| compound | symmetry | theory | remark | ΔE<sub>f</sub> [eV atom⁻¹] |
|---|---|---|---|---|
| Pb<sub>4</sub>Se<sub>2</sub>TeS | Cm | PET-OMAD-S (machine-learned potential) | - | -0.48 |
| SnGe<sub>4</sub>Pb<sub>7</sub> | P3m1 | DFT (PBEsol) | - | 0.19 |
| Ti<sub>2</sub>Ag<sub>2</sub>C | R-3m | HSE06 hybrid DFT | doubtful: it includes the strain energy of another functional's geometry | -0.45 |
| IrRh<sub>2</sub>Pt | I4/mmm | AM05 | - | -0.02 |